First-principles data

Calculations on fluorine on the selenium site in CdBeSe₂ (space group Pna2₁, orthorhombic) (4a site (0.11, 0.15, 0.6), most favorable growth conditions for the defect) with r2SCAN with HSE06 band edges yield a formation energy with Fermi level at valence band top (charge +1) of 0.37 eV, a formation energy with Fermi level at valence band top (charge 0) of 2.37 eV, a formation energy with Fermi level at valence band top (charge -1) of 3.92 eV and a formation energy with Fermi level at valence band top (charge -2) of 7.42 eV.

With r2SCAN with HSE06 band edges, we obtain for a zinc-on-antimony antisite defect in ZnSb₂O₄ (space group P4₂/mbc, tetragonal) (under the most favorable growth conditions for the defect) a formation energy with Fermi level at valence band top (charge +1) of 1.86 eV, a formation energy with Fermi level at valence band top (charge 0) of 2.28 eV and a formation energy with Fermi level at valence band top (charge -1) of 3.33 eV.

With r2SCAN with HSE06 band edges, we obtain for a missing sulfur atom in Cu₂HgGeSe₂S₂ (space group C2, monoclinic) (under the most favorable growth conditions for the defect) a formation energy with Fermi level at valence band top (charge 0) of 0.85 eV and a formation energy with Fermi level at valence band top (charge -2) of 2.86 eV.

Calculations on oxygen on the arsenic site in Sr₃SnAs₄ (space group Pnma, orthorhombic) (4c site (0.18, 0.25, 0.79), most favorable growth conditions for this defect) with r2SCAN+rVV10 with HSE06 band edges yield a formation energy with Fermi level at valence band top (charge +1) of 0.52 eV and a formation energy with Fermi level at valence band top (charge -1) of 1.77 eV.

Calculations on F on Se's site in CaAg2SiSe4 (space group I222) (in the growth that favours it most) with r2SCAN+rVV10 with HSE06 band edges yield a formation energy with Fermi level at valence band top (charge +1) of 1.42 eV and a formation energy with Fermi level at valence band top (charge -1) of 1.86 eV.

Calculations on aluminum on the tin site in Pt₂SnS₆ (space group C2/m, monoclinic) (under the most favorable growth conditions for the defect) with r2SCAN+rVV10 with HSE06 band edges (remark: further charges may be stable) yield a formation energy with Fermi level at valence band top (charge 0) of 1.06 eV and a formation energy with Fermi level at valence band top (charge -1) of 1.27 eV.

With r2SCAN+rVV10 with HSE06 band edges, we obtain for fluorine on the selenium site in RbBSe₃ (space group P2₁/c, monoclinic) (Wyckoff 4e, fractional coordinates (0.04, 0.69, 0.86), defect formation energy minimized over allowed chemical potentials) a formation energy with Fermi level at valence band top (charge +1) of 0.65 eV, a formation energy with Fermi level at valence band top (charge 0) of 1.56 eV and a formation energy with Fermi level at valence band top (charge -1) of 2.48 eV.

Calculations on lithium on the zinc site in ZnAu₂F₈ (space group P2₁/c, monoclinic) (under the most favorable growth conditions for the defect) with r2SCAN with HSE06 band edges (remark: further charges may be stable) yield a formation energy with Fermi level at valence band top (charge 0) of 0.88 eV and a formation energy with Fermi level at valence band top (charge -1) of 2.37 eV.

Calculations on interstitial H in NaSn2(PO4)3 (space group R-3c) (in the growth that favours it most) with r2SCAN with HSE06 band edges yield a formation energy with Fermi level at valence band top (charge +1) of -1.73 eV, a formation energy with Fermi level at valence band top (charge 0) of 2.72 eV and a formation energy with Fermi level at valence band top (charge -1) of 6.17 eV.

With r2SCAN with HSE06 band edges, we obtain for zirconium on the terbium site in TbHo₃S₆ (space group P2₁/m, monoclinic) (under the most favorable growth conditions for the defect) (remark: further charges may be stable) a formation energy with Fermi level at valence band top (charge +1) of -0.68 eV, a formation energy with Fermi level at valence band top (charge 0) of 0.81 eV and a formation energy with Fermi level at valence band top (charge -1) of 3.23 eV.

With r2SCAN with HSE06 band edges, we obtain for As on Sn's site in Heusler Ru2TiSn (space group Fm-3m) (in the growth that favours it most) (remark: further charges may be stable) a formation energy with Fermi level at valence band top (charge +1) of 0.34 eV and a formation energy with Fermi level at valence band top (charge 0) of 1.01 eV.

Calculations on a missing carbon atom in C₁₂H₁₀Cl₂CsN₂O₄ (space group P1̄, triclinic) (2i site at (0.27, 0.86, 0.2), in equilibrium with the host's decomposition products) with r2SCAN+rVV10 with HSE06 band edges yield a formation energy with Fermi level at valence band top (charge 0) of 1.19 eV.

Calculations on chlorine on the oxygen site in YP₅O₁₄ (space group C2/c, monoclinic) (8f (0.08, 0.07, 0.09), growth conditions giving the lowest defect formation energy) with r2SCAN with HSE06 band edges yield a formation energy with Fermi level at valence band top (charge +1) of -2.00 eV, a formation energy with Fermi level at valence band top (charge 0) of 2.54 eV and a formation energy with Fermi level at valence band top (charge -1) of 6.17 eV.

With r2SCAN with HSE06 band edges, we obtain for lanthanum on the calcium site in Ca₁₁Al₁₄O₃₂ (space group C2, monoclinic) (4c site (0.13, 0.36, 0.39), most favorable growth conditions for this defect) (remark: further charges may be stable) a formation energy with Fermi level at valence band top (charge +1) of -3.65 eV.

Calculations on hydrogen at an interstitial site in Sb₄Se₃S₃ (space group Pmc2₁, orthorhombic) (under the most favorable growth conditions for the defect) with r2SCAN+rVV10 with HSE06 band edges yield a formation energy with Fermi level at valence band top (charge +1) of 0.03 eV and a formation energy with Fermi level at valence band top (charge -1) of 2.25 eV.

With r2SCAN with HSE06 band edges, we obtain for fluorine on the oxygen site in Mg₆CdZnO₈ (space group P4/mmm, tetragonal) (Wyckoff 2e, fractional coordinates (0, 0.5, 0.5), defect formation energy minimized over allowed chemical potentials) (remark: further charges may be stable) a formation energy with Fermi level at valence band top (charge +1) of -0.54 eV and a formation energy with Fermi level at valence band top (charge 0) of 2.41 eV.

With r2SCAN+rVV10 with HSE06 band edges, we obtain for S vacancy in BaTeS3 (space group Pnma) (site 8d at 0.12 0.51 0.84, in the growth that favours it most) (remark: further charges may be stable) a formation energy with Fermi level at valence band top (charge +2) of -0.90 eV, a formation energy with Fermi level at valence band top (charge +1) of -0.11 eV and a formation energy with Fermi level at valence band top (charge 0) of 0.74 eV.

Calculations on Mg on Ag's site in Ag2MgSnS4 (space group I-4) (site 2a at 0 0 0, in the growth that favours it most) with r2SCAN with HSE06 band edges (remark: further charges may be stable) yield a formation energy with Fermi level at valence band top (charge +1) of -0.67 eV and a formation energy with Fermi level at valence band top (charge -1) of 3.51 eV.

With r2SCAN with HSE06 band edges, we obtain for hydrogen at an interstitial site in SrMgB₂O₅ (space group P2₁/c, monoclinic) (under the most favorable growth conditions for the defect) a formation energy with Fermi level at valence band top (charge +1) of -1.55 eV and a formation energy with Fermi level at valence band top (charge -1) of 5.89 eV.

Calculations on Ta vacancy in double perovskite Ba2ScTaO6 (space group Fm-3m) (in the growth that favours it most) with r2SCAN with HSE06 band edges yield a formation energy with Fermi level at valence band top (charge +2) of 3.38 eV, a formation energy with Fermi level at valence band top (charge 0) of 6.16 eV, a formation energy with Fermi level at valence band top (charge -1) of 7.59 eV and a formation energy with Fermi level at valence band top (charge -5) of 14.82 eV.

Calculations on titanium on the aluminum site in Al₂(CN₂)₃ (space group R3̄c, rhombohedral) (chemical potential limit: equilibrium with host decomposition phases) with r2SCAN with HSE06 band edges yield a formation energy with Fermi level at valence band top (charge +1) of -1.28 eV, a formation energy with Fermi level at valence band top (charge 0) of 0.99 eV, a formation energy with Fermi level at valence band top (charge -1) of 4.83 eV and a formation energy with Fermi level at valence band top (charge -2) of 9.51 eV.

Calculations on aluminum on the zinc site in Cu₂ZnGeSe₂S₂ (space group Pmn2₁, orthorhombic) (under the most favorable growth conditions for the defect) with r2SCAN with HSE06 band edges (remark: further charges may be stable) yield a formation energy with Fermi level at valence band top (charge +1) of 0.02 eV.

Calculations on Ag vacancy in 2H-AgCoO2 (space group P63/mmc) (in the growth that favours it most) with r2SCAN with HSE06 band edges yield a formation energy with Fermi level at valence band top (charge 0) of 0.94 eV and a formation energy with Fermi level at valence band top (charge -1) of 2.26 eV.

Calculations on interstitial H in Cu2In2TeS3 (space group C2) (in the growth that favours it most) with r2SCAN with HSE06 band edges (remark: further charges may be stable) yield a formation energy with Fermi level at valence band top (charge +1) of 0.81 eV, a formation energy with Fermi level at valence band top (charge 0) of 1.81 eV and a formation energy with Fermi level at valence band top (charge -1) of 2.64 eV.

Calculations on interstitial Ge in Ga2GeTe (space group I-42d) (in the growth that favours it most) with r2SCAN+rVV10 with HSE06 band edges (remark: further charges may be stable) yield a formation energy with Fermi level at valence band top (charge +2) of 1.95 eV, a formation energy with Fermi level at valence band top (charge +1) of 2.79 eV, a formation energy with Fermi level at valence band top (charge 0) of 3.01 eV, a formation energy with Fermi level at valence band top (charge -1) of 3.89 eV and a formation energy with Fermi level at valence band top (charge -2) of 4.65 eV.

Calculations on magnesium on the scandium site in ScVO₄ (space group Cmcm, orthorhombic) (under the most favorable growth conditions for the defect) with r2SCAN with HSE06 band edges yield a formation energy with Fermi level at valence band top (charge +1) of 1.74 eV, a formation energy with Fermi level at valence band top (charge 0) of 2.04 eV and a formation energy with Fermi level at valence band top (charge -1) of 2.95 eV.

Calculations on a missing barium atom in Li₂Ba₂SbAs (space group P6̄m2, hexagonal) (under the most favorable growth conditions for the defect) with r2SCAN+rVV10 with HSE06 band edges (remark: further charges may be stable) yield a formation energy with Fermi level at valence band top (charge -1) of 2.08 eV and a formation energy with Fermi level at valence band top (charge -2) of 2.56 eV.

Calculations on O on S's site in ottemannite Sn2S3 (space group Pnma) (site 4c at 0.28 0.25 0.71, in the growth that favours it most) with r2SCAN+rVV10 with HSE06 band edges yield a formation energy with Fermi level at valence band top (charge 0) of 0.63 eV.

Calculations on a missing germanium atom in Ca₂Ge₃O₈ (space group C2/m, monoclinic) (4h site at (0, 0.26, 0.5), under the most favorable growth conditions for the defect) with r2SCAN with HSE06 band edges yield a formation energy with Fermi level at valence band top (charge +2) of 4.11 eV, a formation energy with Fermi level at valence band top (charge +1) of 4.64 eV, a formation energy with Fermi level at valence band top (charge 0) of 6.15 eV, a formation energy with Fermi level at valence band top (charge -1) of 8.03 eV, a formation energy with Fermi level at valence band top (charge -3) of 12.72 eV and a formation energy with Fermi level at valence band top (charge -4) of 16.09 eV.

Calculations on arsenic on the sulfur site in SrS₃ (space group P4̄2₁m, tetragonal) (2c site (0, 0.5, 0.19), most favorable growth conditions for this defect) with r2SCAN with HSE06 band edges (remark: further charges may be stable) yield a formation energy with Fermi level at valence band top (charge 0) of 1.04 eV and a formation energy with Fermi level at valence band top (charge -1) of 2.37 eV.

With r2SCAN with HSE06 band edges, we obtain for chlorine on the oxygen site in orthorhombic Cs₂SO₄ (4c site (0.44, 0.25, 0.59), most favorable growth conditions for this defect) a formation energy with Fermi level at valence band top (charge +1) of -1.06 eV, a formation energy with Fermi level at valence band top (charge 0) of 2.03 eV and a formation energy with Fermi level at valence band top (charge -1) of 5.64 eV.

Calculations on N vacancy in w-BN (space group P63mc) (in the growth that favours it most) with r2SCAN with HSE06 band edges (remark: further charges may be stable) yield a formation energy with Fermi level at valence band top (charge -3) of 18.40 eV.